[HISS] Fe_In with added H near the a-HfO2/a-In2O3 interface, 3.0 Å into the amorphous In2O3 from interface 1 (remark: one site in one model; includes a wider rearrangement of the stack; involves a charge at which the stack's own anions bond to each other; not checked against measurements): +4/+3 CTL referenced to the VBM of amorphous In2O3 = 1.25 eV, +4/+2 CTL referenced to the VBM of amorphous In2O3 = 1.83 eV, +3/+1 CTL referenced to the VBM of amorphous In2O3 = 1.85 eV